r²SCAN on HSE06 geometries predicts that the C–vacancy pair in diamond cubic elemental silicon (charge -1, spin 1/2, about Cs symmetry, nucleus: Si with 4 Si at 2.34 to 2.38 Å, 5.91 Å from the atom with the most spin, mean of 2 alike) (remark: the isotropic part lacks core polarization) has a Si-29 contact hyperfine constant of -19.9 MHz and a ²⁹Si anisotropic hyperfine parameter b (with A∥ = a + 2b) of -3.54 MHz.

DD-PBE0 on HSE06 geometries gives F on C's site next to a vacancy of C in 4H-SiC (P63mc) (4H polytype, charge +2, spin 1/2, on the quasi-cubic site of C and the quasi-cubic site of C, about C1 symmetry, nucleus: Si with 4 C at 1.88 to 1.89 Å, 6.26 Å from the atom with the most spin) (remark: the isotropic part lacks core polarization) a Si-29 contact hyperfine constant of -15.4 MHz and a ²⁹Si anisotropic hyperfine parameter b (with A∥ = a + 2b) of -2.31 MHz.